Q: What does r2SCAN meta-GGA give for Pt2Al3 (P-3m1)?
A: The volume is 15.9 Å³ per atom.

Task: estimate the SevenNet-l3i5+D3(BJ) (machine-learned potential) result for tetragonal WS<sub>3</sub> (P4/nmm) (pressure: 1 GPa) (remark: doubtful: it relaxed to a cell whose proportions differ from the given one's by over 8%).
Answer: volume 28.2 Å³ per atom

Task: estimate the MACE-MPA-0 (machine-learned potential) result for TiNbNi2Si4 (P2/m).
Answer: shear modulus (Hill average) 70.56 GPa and Young's modulus (Hill average) 185.5 GPa

Q: What does BLYP give for cubic Ba<sub>2</sub>ZrTiO<sub>6</sub> (Fm-3m)?
A: The formation energy is -3.31 eV per atom.

Q: What does r2SCAN meta-GGA give for tetragonal GaPO<sub>4</sub> (I-4) (at the lattice parameters of AlPO<sub>4</sub>)?
A: The elastic constant C33 is 53.44 GPa, the elastic constant C44 is 19.76 GPa, the Poisson's ratio (Hill average) is 0.173, the longitudinal speed of sound in a polycrystal is 4.156 km/s, the transverse speed of sound in a polycrystal is 2.614 km/s and the elastic Debye temperature is 344.6 K.

Q: What does DFT (PBEsol) give for tetragonal Ca<sub>2</sub>CdNiO<sub>6</sub> (P4/mmm) (at the lattice parameters of Ca<sub>2</sub>CuNiO<sub>6</sub>)?
A: The density of states within about 0.2 eV of the Fermi level is 0.754 states/eV per atom and the spin polarisation near the Fermi level is -48.77 %.

Q: What does HSE06@PBE give for LiHF2 (R-3m)?
A: The computed band gap is 10.54 eV.

Q: What does DFT-LDA give for trigonal SnSi<sub>3</sub>C<sub>4</sub> (P3m1) (ε<sub>biax</sub> = +2.25% in the (0001) plane)?
A: The volume is 11.9 Å³ per atom.

Q: What does PBE+D3(BJ) give for InSbSeTe2 (R3m) (-1.5% uniaxial strain along [1-100])?
A: The volume is 28.8 Å³ per atom.

Task: estimate the DFT (PBEsol) result for CuSeO4 (Cmcm) (+0.75% uniaxial strain along [100]).
Answer: volume 12.0 Å³ per atom

Task: estimate the DFT-LDA result for orthorhombic AgSe (Cccm).
Answer: density of states within about 0.4 eV of the Fermi level 0.357 states/eV per atom and energy relative to the C2/c structure 61.55 meV/atom

Q: What does PET-MAD-S 1.6 (machine-learned potential) give for tetragonal Ti<sub>2</sub>TaW<sub>3</sub>Al<sub>10</sub> (P4mm)?
A: The formation energy is -0.21 eV per atom.

Task: estimate the PET-OMat-S (machine-learned potential) result for tetragonal WCrO<sub>6</sub> (P4/mmm).
Answer: bulk modulus 141 GPa

Q: What does DFT (PBE) give for BiSbO2Te2 (Cmmm)?
A: The formation energy is -0.48 eV per atom.

Q: What does PET-MAD-S 1.6 (machine-learned potential) give for CuAu-I ordered InGaAs<sub>2</sub> (ε<sub>biax</sub> = +0.75% in the (001) plane)?
A: The volume is 25.8 Å³ per atom.

Q: What does DFT (PBE) give for Sr2AlNbO6 (P4/mmm)?
A: The computed band gap is 2.18 eV.